Simulation summary

formula  symmetry  case  method  result
FeIr4In3  P4/mmm  on the lattice of FeIr4Al3  hybrid DFT (HSE06)  magnetic moment per atom 0.54 μ_B/atom
Ag2AlGaO4  R-3m  -  r2SCAN+D3(BJ)-ATM  calculated bandgap 1.47 eV
trigonal TaTi7N4  P3m1  -  hybrid DFT (HSE06)  calculated bandgap 0.00 eV
tetragonal VFe2Al  P4/mmm  -  hybrid DFT (HSE06)  formation enthalpy 0.08 eV/atom